formula; system; theory; remark; lattice constant a [Å]; lattice constant b [Å]; lattice constant c [Å]
Pca21-phase Hf0.5Zr0.5O2 with W on 12.5% and vacancies on 6.25% of the cation sites, the vacancies compensating the dopant charge; zero pressure, one Zr14Hf12W4O64 SQS; DFT-LDA; "not checked against measurements; the polar phase is strongly distorted"; 5.316; 4.948; 5.040